DFT results

metal–ferroelectric–metal stack (P4mm PbZr0.5Ti0.5O3 (001) film, NiAl (001) electrodes with Ni termination, short-circuited), 17 cation planes thick, ending in PbO, ordered alloy, CsCl-type NiAl strained to fit the film, abrupt single-domain model / r2SCAN+rVV10 (remark: not checked against measurements) / lower principal misfit strain in the electrode fitted to the film (+ tensile, − compressive) -1.3 % / highest eigenvalue of the in-plane strain tensor of the electrode matched to the film (tension positive) -1.3 %
a-Ga-Zn-O (cation ratio Ga:Zn = 1:1), O atom (bonded to 1 Ga and 3 Zn; 2.31 Å from the defect) at interstitial H (charge -1; as H on metal; nearest metals Ga at 1.5 Å, Zn at 2.1 Å, Ga at 2.7 Å, Zn at 2.9 Å and Ga at 3.1 Å) / DFT-r2SCAN (remark: not checked against measurements; a learned potential made the glass; usually not the lowest form at this charge; without the cell's charged background, about 0.2 eV higher per unit of positive charge; with the core hole its sign may differ) / O 1s binding energy shift without final-state effects, relative to the O average in the defect-free film 0.03 eV / defect-induced initial-state shift in the O 1s binding energy of the same atom -0.07 eV
wurtzite aluminum nitride, S_N–Be_Al center, q = +1, S = 1/2, approximate Cs symmetry / r2SCAN on HSE06 geometries / total spin-up minus spin-down population of the Al atoms 0.01 electrons / total spin-up minus spin-down population of the Be atoms 0.01 electrons / total spin-up minus spin-down population of the N atoms 0.95 electrons / total spin-up minus spin-down population of the S atoms 0.04 electrons
nickel monoaluminide (Pm-3m, cubic), vacancy-mediated migration of Cr, on the Ni sublattice, in a pair with one Ni vacancy / RPBE on r2SCAN geometries / Cr magnetic moment at the saddle point 2.62 μ_B